transition-state theory on optB88-vdW//r2SCAN+rVV10 gives the reaction N-H* + Hf(NO3)4 → N-Hf(NO3)3* + HNO3 at a full inhibitor layer of acetic acid (bound by AcOH + NH2* → C2H3O2* + NH3; 4.3 per nm²) on amorphous Si₃N₄ with 4.3 NH₂ and 4.3 NH per 100 Å² of surface (1.16 nm² cell, gas at 10 Pa) (remark: not checked against measurements; from a constrained structure, not a true saddle; its edge-sharing tetrahedra may be unusually reactive; one patch of a glass that a learned potential made; the slab has a lower form; with estimated vibrations) a log10 of the net rate per site in s⁻¹ at 150 °C, for this reaction in the absence of competing ones of -8.8, a log10 of the net rate per site in s⁻¹ at 250 °C, for this reaction in the absence of competing ones of -7.7 and a log10 of the net rate per site in s⁻¹ at 350 °C, for this reaction in the absence of competing ones of -7.1. transition-state theory on rev-vdW-DF2//r2SCAN+rVV10 gives the reaction O-H* + HfCp(NMe2)3 → O-Hf(C5H5)(NMe2)2* + HNMe2 (HfCp(NMe2)3 = (cyclopentadienyl)tris(dimethylamido)hafnium) at a full inhibitor layer of butyltrihydroxysilane (bound by Si(nBu)(OH)3 + OH* → SiC4H11O3* + H2O; 4.2 per nm²), less one molecule per cell, on amorphous HfO₂ surface bearing 6.7 OH groups per nm² (1.19 nm² cell, gas at 10 Pa) (remark: not checked against measurements; a lower path may exist; from a constrained structure, not a true saddle; one patch of a glass that a learned potential made; the final products' energy is unknown; the reference layer relaxed to a lower form; with estimated vibrations) a log10 of the net rate per site in s⁻¹ at 150 °C, for this reaction in the absence of competing ones of -53.5, a log10 of the net rate per site in s⁻¹ at 250 °C, for this reaction in the absence of competing ones of -44.6 and a log10 of the net rate per site in s⁻¹ at 350 °C, for this reaction in the absence of competing ones of -38.6. transition-state theory on ωB97M-V//r2SCAN+rVV10 predicts that the reaction Mo(CO)6 → Mo(CO)5* + CO at a full inhibitor layer of acetic acid (bound by AcOH + OH* → C2H3O2* + H2O; 3.4 per nm²), less one molecule per cell, on amorphous SiO₂ surface bearing 4.1 OH groups per nm² (1.45 nm² cell, gas at 10 Pa) (remark: not checked against measurements; one patch of a glass that a learned potential made; the slab has a lower form; with estimated vibrations) has a log10 of the net rate per site in s⁻¹ at 150 °C, for this reaction in the absence of competing ones of -7.1, a log10 of the net rate per site in s⁻¹ at 250 °C, for this reaction in the absence of competing ones of -5.6 and a log10 of the net rate per site in s⁻¹ at 350 °C, for this reaction in the absence of competing ones of -4.6. transition-state theory on ωB97M-V//r2SCAN+rVV10 gives the reaction MoF6 → MoF5* + F* on amorphous Al2O3 with 7.2 F per nm² (1.11 nm² cell, gas at 10 Pa) (remark: r2SCAN+rVV10 missed its lab check on sticking probabilities; a lower, reacted state exists; includes a rearrangement of the surface; one patch of a glass that a learned potential made; the product can fall back, so it assumes a further step that takes 1 s; the slab has a lower form) a log10 of the net rate per site in s⁻¹ at 150 °C, for this reaction in the absence of competing ones of 1.2, a log10 of the net rate per site in s⁻¹ at 250 °C, for this reaction in the absence of competing ones of 1.2, a log10 of the net rate per site in s⁻¹ at 350 °C, for this reaction in the absence of competing ones of 1.2 and a log10 of the net rate per site in s⁻¹ at 450 °C, for this reaction in the absence of competing ones of 1.0. transition-state theory on r2SCAN+rVV10 predicts that the reaction [CHO2]* + HfCl4 → Cl* + [CHO2]HfCl3* at a full inhibitor layer of HCOOH (bound by HCOOH → CHO2* + ½ H2; 7.6 per nm²), less one molecule per cell, on Ru (0001), bare (1.57 nm² cell, gas at 10 Pa) (remark: not checked against measurements; the product can fall back, so it assumes a further step that takes 1 s; with estimated vibrations) has a log10 of the net rate per site in s⁻¹ at 150 °C, for this reaction in the absence of competing ones of -3.4, a log10 of the net rate per site in s⁻¹ at 250 °C, for this reaction in the absence of competing ones of -2.8 and a log10 of the net rate per site in s⁻¹ at 350 °C, for this reaction in the absence of competing ones of -2.3. transition-state theory on r2SCAN+rVV10 gives the reaction MeSO3H → O3SMe* + H* (by O-H scission; MeSO3H = methanesulfonic acid) on W (110), bare (1.13 nm² cell, gas at 10 Pa) (remark: this method missed its lab check on sticking probabilities; a lower, reacted state exists; an upper limit; no saddle was found) a log10 of the net rate per site in s⁻¹ at 150 °C, for this reaction in the absence of competing ones of 4.4, a log10 of the net rate per site in s⁻¹ at 250 °C, for this reaction in the absence of competing ones of 4.4, a log10 of the net rate per site in s⁻¹ at 350 °C, for this reaction in the absence of competing ones of 4.3 and a log10 of the net rate per site in s⁻¹ at 450 °C, for this reaction in the absence of competing ones of 4.3.